crystal  system  method  remark  NQCC C_Q for ¹⁷O [MHz]
amorphous Ga-Zn-O with Ga:Zn = 5:1  O atom (bonded to 3 Ga at 1.83 to 1.89 Å) (the higher in coupling of 2 such), non-defective cell, melt-quench realization 6  LAK on r²SCAN geometries  such values missed their lab check; a learned potential made the glass  5.75
amorphous In-Ga-O with In:Ga = 3:1  O atom (bonded to 3 In; 2.56 Å from the defect) at interstitial H (charge +1; as a hydroxyl; nearest metals In at 2.7 Å, In at 2.7 Å, In at 2.8 Å, In at 2.9 Å and In at 3.0 Å)  LAK on r²SCAN geometries  such values missed their lab check; a learned potential made the glass; includes a lasting rearrangement of the glass  3.78
amorphous In-Ga-O with In:Ga = 1:2  O atom (bonded to 1 In and 2 Ga; 2.74 Å from the defect) at interstitial H (charge -1; as H on metal; nearest metals Ga at 1.7 Å, In at 1.9 Å, In at 2.4 Å, Ga at 2.9 Å and Ga at 3.4 Å)  LAK on r²SCAN geometries  such values missed their lab check; a learned potential made the glass; usually not the lowest form at this charge  5.14
amorphous phase of InGaZnO4 (270 K/ps quench)  O atom (bonded to 1 In and 2 Ga; 2.81 Å from the defect) at an O vacancy with one H 2.3 Å away (charge -1; as H on metal; the missing O was bonded to 2 In and 2 Zn; the metals nearest to the vacant site are Zn at 1.6 Å, In at 1.8 Å, Zn at 1.9 Å, In at 2.3 Å and Ga at 3.4 Å)  HSE06 on r²SCAN geometries  such values missed their lab check; a learned potential made the glass; it may ionize in a larger cell; metals trap two of the electrons, and in HSE06 such forms are almost never as stable as charge +1  4.27